We ran PET-OMAD-S (machine-learned potential) on wurtzite InAs (uniaxially strained by +2% along [1-100]) and found that its lowest q = 0 optical phonon frequency ν<sub>opt</sub> (minus sign if imaginary) is 38.87 cm-1.